m-hafnium oxide, Mg(Hf)-Nb(Hf) complex, charge 0, spin 1/2, about C1 symmetry, nucleus: Nb with 7 O at 1.84 to 2.31 Å, part of the defect, 4.24 Å from the atom with the most spin by PBEsol on HSE06 geometries (remark: transition-metal guests' couplings missed their lab check; this charge is never the stable one) → ⁹³Nb isotropic hyperfine coupling constant -0.90 MHz, anisotropic hyperfine constant b of ⁹³Nb (A∥ = a + 2b) 0.16 MHz
gallium phosphide (GaP), Nb(Ga) center, charge +1, spin 1/2, about D2d symmetry, nucleus: Nb with 4 P at 2.42 Å, part of the defect and with the most spin by DD-PBE0 on HSE06 geometries (remark: transition-metal guests' couplings missed their lab check; much of the isotropic part may be the PAW potential's error; the PAW potential put a test molecule's isotropic part far off; the orbital term is left out, and may be large) → ⁹³Nb isotropic hyperfine coupling constant -55.6 MHz
rutile tin dioxide, Nb(Sn)-Zn(Sn) complex, charge 0, spin 1/2, about Cs symmetry, nucleus: Nb with 6 O at 1.84 to 2.10 Å, part of the defect, 4.91 Å from the atom with the most spin by PBEsol on HSE06 geometries (remark: transition-metal guests' couplings missed their lab check) → ⁹³Nb isotropic hyperfine coupling constant -0.76 MHz, anisotropic hyperfine constant b of ⁹³Nb (A∥ = a + 2b) 0.09 MHz